Calculated properties

- Cd substituting for Al at the Σ7 (321)[-111] symmetric tilt grain boundary in fcc Al, one Cd atom per 0.30 nm² of boundary, pulled along its normal at 0 K with the lateral lattice held, 52-site bicrystal 4.9 Å across at its narrowest with boundaries 14 Å apart, strain counted from the clean bicrystal's length, tension positive: r²SCAN (remark: not fully relaxed) normal stress (at 15% strain) 4.8 GPa, normal stress (at 24% strain) 4.1 GPa